Sm$_6$NiBr$_{10}$ (space group P$\bar{1}$, No. 2)
functional: r2SCAN+rVV10 shifted to the HSE06 gap
long-wavelength refractive index: 2.82
high-frequency dielectric constant: 7.98
refractive index n (λ = 589 nm): 1.99
long-wavelength Δn: 0.229
birefringence (λ = 589 nm): 0.310
threshold energy for direct absorption of 1 per micrometer: 0.72 eV

KTl(SH)$_2$ (space group I4/m, No. 87)
functional: r2SCAN shifted to the HSE06 gap
long-wavelength refractive index: 2.18
high-frequency dielectric constant: 4.76
refractive index n (λ = 589 nm): 2.32
long-wavelength Δn: 0.044
birefringence (λ = 589 nm): 0.041
threshold energy for direct absorption of 1 per micrometer: 2.97 eV

AcMgH$_5$ (space group Cmcm, No. 63)
functional: r2SCAN shifted to the HSE06 gap
long-wavelength refractive index: 2.28
high-frequency dielectric constant: 5.20
refractive index n (λ = 589 nm): 2.39
long-wavelength Δn: 0.055
birefringence (λ = 589 nm): 0.067
Abbe number: 15

GaSnF$_5$ (space group Immm, No. 71)
functional: r2SCAN shifted to the HSE06 gap
long-wavelength refractive index: 1.63
high-frequency dielectric constant: 2.65
refractive index n (λ = 589 nm): 1.66
long-wavelength Δn: 0.015
birefringence (λ = 589 nm): 0.013
Abbe number: 29